DFT results

At the HSEsol level, HfIBr2 [C2/m] shows a net spin moment of 0.0 μB per atom. According to r²SCAN+U, CoMnF5 [C2/c] has a density ρ of 3.89 g/cm³ and a formation energy with respect to competing phases of 91 meV/atom. At the r²SCAN+rVV10 level, K2HgO2 [I4/mmm] shows a bulk modulus of 37 GPa. Measurements on BiMnO3 (perovskite) find a density of 8.43 g/cm³ (from unit-cell volume). At the r²SCAN+U level, BiMnO3 [R3] shows a density ρ of 8.33 g/cm³ and a N(E_F) of 0.04 per eV per atom. According to r²SCAN+rVV10, PoTe2 [P-3m1] has an exfoliation energy per unit area of 20.2 meV Å⁻². At the DFT (r2SCAN) level, Y3Sc2Al5B20 [C2/m] shows a density ρ of 3.97 g/cm³, a formation energy with respect to competing phases of 19 meV/atom, an atomisation energy per atom of 5.93 eV per atom and a N(E_F) of 0.12 per eV per atom. According to r²SCAN+U, Co(SO4)F [C2/c] has a density ρ of 3.44 g/cm³. At the hybrid DFT (HSE06) level, TaI5 [P-1] shows a theoretical direct gap E_g^dir of 1.77 eV.